Simulation summary

## CdMn$_{2}$SnO$_{6}$ (R3, no. 146)
r2SCAN+U results
n(Cd 4d) per atom summed over filled states: 9.9
Cd 4d-band center vs. VBM (occupied states): -7.49 eV
n(Mn 3d) per atom summed over filled states: 4.9
Mn 3d-band center vs. VBM (occupied states): -3.79 eV
n(Sn 5s) per atom summed over filled states: 0.6
Sn 5s-band center vs. VBM (occupied states): -7.38 eV

## VOF2 (P31)
r2SCAN+U results
n(V 3d) per atom summed over filled states: 2.9
V 3d-band center vs. VBM (occupied states): -3.45 eV
n(O 2p) per atom summed over filled states: 4.6
O 2p-band center vs. VBM (occupied states): -3.50 eV
n(F 2p) per atom summed over filled states: 5.6
F 2p-band center vs. VBM (occupied states): -4.58 eV

## Y4AuSe2S (P2/m)
DFT-r2SCAN results
n(S 3p) per atom summed over filled states: 4.7
centroid of the occupied S 3p PDOS (E$_{F}$ = 0): -5.06 eV

## CdIn$_{2}$GeN$_{4}$ (I$\bar{4}$2m, no. 121)
DFT-r2SCAN results
n(Cd 4d) per atom summed over filled states: 10
Cd 4d-band center vs. VBM (occupied states): -7.34 eV
n(In 5s) per atom summed over filled states: 0.8
In 5s-band center vs. VBM (occupied states): -6.04 eV
n(In 5p) per atom summed over filled states: 1.0
In 5p-band center vs. VBM (occupied states): -2.93 eV